compound, symmetry, functional, surface energy [J/m2], experiment
(310) β-B₂O₃ surface, Cmc2₁, DFT-r2SCAN, 0.82, B2O3 (phase not stated): mean surface energy = 0.096 J/m² (solid)